{"formula": "Br4 Cl8 Cs3 Rb1 Te2", "sg": "P4̄m2, #115", "xc": "TM", "remark": "doubtful: it includes the strain energy of another functional's geometry", "Cs₂TeCl₄Br₂–Rb₂TeCl₄Br₂ mixing energy (I4/mmm endmembers as reference) [meV per atom]": 0.832}